* bixbyite indium(III) oxide, N–Zn defect pair (NO–ZnIn), charge +2, spin 1, on the In site with 6 O at a mean 2.19 Å, about C1 symmetry, nucleus: In with 5 O at 2.10 to 2.17 Å, 3.35 Å from the atom with the most spin: PBEsol on HSE06 geometries quadrupole coupling eQVzz/h of ¹¹⁵In 212 MHz, net spin on the atom (in its Voronoi cell) 0.011 electrons